Computed values

hybrid DFT (HSE06) predicts that interstitial O near the interface of SiO2 on Si(111) (5.6 Å into the amorphous SiO2 from interface 2, bonded to 2 Si at charge 0, bonded to 2 Si at charge -2) (remark: one site in one model; the defect moves or rebonds away from this site; its depth differs with its charge; this method missed its lab check) has a Hubbard U of the defect level, U_eff, with q = -1 as the middle charge state of -0.41 eV.